transition-state theory on rev-vdW-DF2//r2SCAN+rVV10 run on β-Si3N4(0001) with surface group densities of 6.0 nm⁻² (OH) and 6.0 nm⁻² (NH), reaction O-H* + HfCpCl3 → O-Hf(C5H5)Cl2* + HCl (HfCpCl3 = trichloro(cyclopentadienyl)hafnium), lateral cell area 1.50 nm², under 10 Pa of gas (remark: this method missed its lab check on sticking probabilities; includes a surface proton's move; the slab has a lower form) finished: log10 of the net rate per site in s⁻¹, ignoring competing reactions (150 °C) = -2.2, log10 of the net rate per site in s⁻¹, ignoring competing reactions (250 °C) = -2.2, log10 of the net rate per site in s⁻¹, ignoring competing reactions (350 °C) = -2.1, log10 of the net rate per site in s⁻¹, ignoring competing reactions (450 °C) = -2.0
transition-state theory on rev-vdW-DF2//r2SCAN+rVV10 run on bare TiN(100), reaction RuO4 → RuO3* + O* at a full inhibitor layer of benzenethiol (bound by PhSH → C6H5S* + ½ H2; 2.8 per nm²), less one molecule per cell,, 1.78 nm² cell, gas at 10 Pa (remark: not checked against measurements; from a constrained structure, not a true saddle; other bonds change too; the inhibitors move aside, over an unknown barrier; with estimated vibrations) finished: log10 of the net rate per site in s⁻¹, ignoring competing reactions (150 °C) = 4.3, log10 of the net rate per site in s⁻¹, ignoring competing reactions (250 °C) = 4.3, log10 of the net rate per site in s⁻¹, ignoring competing reactions (350 °C) = 4.2
transition-state theory on HSE06-D3(BJ)//r2SCAN+rVV10 run on amorphous SiO2 with 4.1 OH per 100 Å² of surface, reaction O-H* + MoOCl4 → O-MoOCl3* + HCl at a full inhibitor layer of acetic acid (bound by AcOH + OH* → C2H3O2* + H2O; 3.4 per nm²), lateral cell area 1.45 nm², under 10 Pa of gas (remark: not checked against measurements; an unconfirmed saddle; one patch of a glass that a learned potential made; the separated products may be too high; the slab has a lower form; with estimated vibrations) finished: log10 of the net rate per site in s⁻¹, ignoring competing reactions (250 °C) = -16.4, log10 of the net rate per site in s⁻¹, ignoring competing reactions (400 °C) = -13.0, log10 of the net rate per site in s⁻¹, ignoring competing reactions (550 °C) = -10.8
transition-state theory on optB88-vdW//r2SCAN+rVV10 run on bare Cu(111), reaction Ru(tmm)(CO)3 → Ru(tmm)(CO)2* + CO* (Ru(tmm)(CO)3 = tricarbonyl(trimethylenemethane)ruthenium) at a full inhibitor layer of methanesulfonic acid (bound by MeSO3H → CH3SO3* + ½ H2; 5.4 per nm²), 1.48 nm² cell, gas at 10 Pa (remark: not checked against measurements; a higher saddle may lie on the way; a surface atom is drawn up, over an unknown barrier; an unconfirmed saddle; the inhibitors move aside, over an unknown barrier; the product can fall back, so it assumes a further step that takes 1 s; the reference layer relaxed to a lower form; with estimated vibrations) finished: log10 of the net rate per site in s⁻¹, ignoring competing reactions (150 °C) = -22.9, log10 of the net rate per site in s⁻¹, ignoring competing reactions (250 °C) = -21.0, log10 of the net rate per site in s⁻¹, ignoring competing reactions (350 °C) = -19.7
transition-state theory on optB88-vdW//r2SCAN+rVV10 run on amorphous HfO2 with 6.7 OH per nm², reaction Hf(NMe2)4 → HfC8H24N4(H)* (in which the surface's O-H bond parts, with what it took from the surface in brackets; Hf(NMe2)4 = tetrakis(dimethylamido)hafnium) at a full inhibitor layer of ethanethiol (bound by EtSH + OH* → C2H5S* + H2O; 3.3 per nm²), less one molecule per cell,, 1.19 nm² cell, gas at 10 Pa (remark: not checked against measurements; one patch of a glass that a learned potential made; the product can fall back, so it assumes a further step that takes 1 s; with estimated vibrations) finished: log10 of the net rate per site in s⁻¹, ignoring competing reactions (150 °C) = 2.9, log10 of the net rate per site in s⁻¹, ignoring competing reactions (250 °C) = -1.6, log10 of the net rate per site in s⁻¹, ignoring competing reactions (350 °C) = -4.7
transition-state theory on rev-vdW-DF2//r2SCAN+rVV10 run on W (110), bare, reaction MoF6 → MoF6* (between the inhibitors) at a full inhibitor layer of acetylacetone (enol) (bound by Hacac → C5H7O2* + ½ H2; 2.7 per nm²), lateral cell area 1.48 nm², under 10 Pa of gas (remark: not checked against measurements; each molecule is taken to wait as the bound ion; from a constrained structure, not a true saddle; the adsorbed precursor is ionized, so this holds only at about one per cell; the inhibitors move aside, over an unknown barrier; the product can fall back, so it assumes a further step that takes 1 s; the top may be a constrained point on the way into the layer; with estimated vibrations) finished: log10 of the net rate per site in s⁻¹, ignoring competing reactions (250 °C) = -2.6, log10 of the net rate per site in s⁻¹, ignoring competing reactions (400 °C) = -4.9, log10 of the net rate per site in s⁻¹, ignoring competing reactions (550 °C) = -6.3
transition-state theory on rev-vdW-DF2//r2SCAN+rVV10 run on amorphous TiO2 with 4.1 OH per nm², reaction Ru(tmm)(CO)3 → Ru(tmm)(CO)2* + CO (Ru(tmm)(CO)3 = tricarbonyl(trimethylenemethane)ruthenium) at a full inhibitor layer of ethanol (bound by EtOH + OH* → C2H5O* + H2O; 4.1 per nm²), 1.46 nm² cell, gas at 10 Pa (remark: not checked against measurements; one patch of a glass that a learned potential made; with estimated vibrations) finished: log10 of the net rate per site in s⁻¹, ignoring competing reactions (150 °C) = -19.5, log10 of the net rate per site in s⁻¹, ignoring competing reactions (250 °C) = -16.0, log10 of the net rate per site in s⁻¹, ignoring competing reactions (350 °C) = -13.5
transition-state theory on rev-vdW-DF2//r2SCAN+rVV10 run on bare Mo(110), reaction HfCl4 → HfCl3* + Cl* at a full inhibitor layer of aniline (bound by aniline → C6H6N* + ½ H2; 2.6 per nm²), 1.54 nm² cell, gas at 10 Pa (remark: not checked against measurements; an unconfirmed saddle; the inhibitors move aside, over an unknown barrier; the product can fall back, so it assumes a further step that takes 1 s; with estimated vibrations) finished: log10 of the net rate per site in s⁻¹, ignoring competing reactions (150 °C) = -10.4, log10 of the net rate per site in s⁻¹, ignoring competing reactions (250 °C) = -11.0, log10 of the net rate per site in s⁻¹, ignoring competing reactions (350 °C) = -11.3
transition-state theory on HSE06-D3(BJ)//r2SCAN+rVV10 run on amorphous Al2O3 with 7.2 OH per 100 Å² of surface, reaction O-H* + WCl5 → O-WCl4* + HCl at a full inhibitor layer of bis(dimethylamino)dimethylsilane (bound by SiMe2(NMe2)2 + H* → SiC4H12N* + C2H7N; 1.8 per nm²), less one molecule per cell,, lateral cell area 1.11 nm², under 10 Pa of gas (remark: not checked against measurements; one patch of a glass that a learned potential made; the slab has a lower form; with estimated vibrations) finished: log10 of the net rate per site in s⁻¹, ignoring competing reactions (250 °C) = 4.1, log10 of the net rate per site in s⁻¹, ignoring competing reactions (400 °C) = 4.0, log10 of the net rate per site in s⁻¹, ignoring competing reactions (550 °C) = 4.0
transition-state theory on rev-vdW-DF2//r2SCAN+rVV10 run on hydroxylated monoclinic ZrO2(-111), with 4.5 bridging OH per nm², reaction O-H* + HfCl4 → O-HfCl3* + HCl at a full inhibitor layer of (dimethylamino)trimethylsilane (bound by SiMe3(NMe2) + H* → SiC3H9* + C2H7N; 3.0 per nm²), less one molecule per cell,, 1.33 nm² cell, gas at 10 Pa (remark: not checked against measurements; with estimated vibrations) finished: log10 of the net rate per site in s⁻¹, ignoring competing reactions (150 °C) = 4.1, log10 of the net rate per site in s⁻¹, ignoring competing reactions (250 °C) = 4.1, log10 of the net rate per site in s⁻¹, ignoring competing reactions (350 °C) = 4.1
transition-state theory on ωB97M-V//r2SCAN+rVV10 run on amorphous Ta2O5 with 4.7 OH per nm², reaction C5H13O3Si* + H2 → C5H14O3Si + H* at a full inhibitor layer of trimethoxy(propyl)silane (bound by Si(nPr)(OMe)3 + H* → SiC5H13O2* + CH4O; 1.6 per nm²), 1.27 nm² cell, gas at 10 Pa (remark: r2SCAN+rVV10 missed its lab check on layers' densities and losses; one patch of a glass that a learned potential made; the loss may only thin the layer; the slab has a lower form; with estimated vibrations) finished: log10 of the net rate per site in s⁻¹, ignoring competing reactions (150 °C) = -25.3, log10 of the net rate per site in s⁻¹, ignoring competing reactions (250 °C) = -18.6, log10 of the net rate per site in s⁻¹, ignoring competing reactions (350 °C) = -14.1, log10 of the net rate per site in s⁻¹, ignoring competing reactions (450 °C) = -11.0
transition-state theory on r2SCAN+rVV10 run on H/Si(100)-(2×1) at one H per dimer atom, reaction [C4H10O3P]* + Ru(tmm)(CO)3 → [C4H10O3P]Ru(tmm)(CO)2* + CO (Ru(tmm)(CO)3 = tricarbonyl(trimethylenemethane)ruthenium) at a full inhibitor layer of butylphosphonic acid (bound by BuPO3H2 + H* → PC4H10O3* + H2; 5.1 per nm²), less one molecule per cell,, lateral cell area 1.18 nm², under 10 Pa of gas (remark: not checked against measurements; from a constrained structure, not a true saddle; with estimated vibrations) finished: log10 of the net rate per site in s⁻¹, ignoring competing reactions (150 °C) = -20.6, log10 of the net rate per site in s⁻¹, ignoring competing reactions (250 °C) = -16.6, log10 of the net rate per site in s⁻¹, ignoring competing reactions (350 °C) = -13.8
transition-state theory on rev-vdW-DF2//r2SCAN+rVV10 run on Ru (0001), bare, reaction Hf(NEtMe)4 → Hf(NEtMe)3* + NEtMe* (Hf(NEtMe)4 = tetrakis(ethylmethylamido)hafnium) at a full inhibitor layer of bis(dimethylamino)dimethylsilane (bound by SiMe2(NMe2)2 → SiC6H17N2* + ½ H2; 1.9 per nm²), lateral cell area 1.57 nm², under 10 Pa of gas (remark: not checked against measurements; a product has no bond to the surface, and might desorb; an unconfirmed saddle; other bonds change too; the inhibitors move aside, over an unknown barrier; the product can fall back, so it assumes a further step that takes 1 s; with estimated vibrations) finished: log10 of the net rate per site in s⁻¹, ignoring competing reactions (150 °C) = -37.5, log10 of the net rate per site in s⁻¹, ignoring competing reactions (250 °C) = -32.6, log10 of the net rate per site in s⁻¹, ignoring competing reactions (350 °C) = -30.6
transition-state theory on rev-vdW-DF2//r2SCAN+rVV10 run on 2×1 reconstruction of the Si0.5Ge0.5 (100) surface terminated with one hydrogen per dimerized atom, reaction Si-H* + Hf(NMe2)4 → Si-Hf(NMe2)3* + HNMe2 (Hf(NMe2)4 = tetrakis(dimethylamido)hafnium), lateral cell area 1.22 nm², under 10 Pa of gas (remark: this method missed its lab check on sticking probabilities; a lower path may exist; one random arrangement of the alloy; with estimated vibrations) finished: log10 of the net rate per site in s⁻¹, ignoring competing reactions (150 °C) = -2.0, log10 of the net rate per site in s⁻¹, ignoring competing reactions (250 °C) = -2.1, log10 of the net rate per site in s⁻¹, ignoring competing reactions (350 °C) = -2.1, log10 of the net rate per site in s⁻¹, ignoring competing reactions (450 °C) = -2.2
transition-state theory on rev-vdW-DF2//r2SCAN+rVV10 run on Cu2O(100) with 5.6 bridging OH/nm² (model of native copper oxide), reaction O-[C3H9Si]* + MoCl5 → O-MoCl4* + [C3H9Si]Cl at a full inhibitor layer of (dimethylamino)trimethylsilane (bound by SiMe3(NMe2) + H* → SiC3H9* + C2H7N; 2.8 per nm²), less one molecule per cell,, lateral cell area 1.43 nm², under 10 Pa of gas (remark: not checked against measurements; an unconfirmed saddle; other bonds change too; with estimated vibrations) finished: log10 of the net rate per site in s⁻¹, ignoring competing reactions (250 °C) = -6.3, log10 of the net rate per site in s⁻¹, ignoring competing reactions (400 °C) = -3.3, log10 of the net rate per site in s⁻¹, ignoring competing reactions (550 °C) = -2.6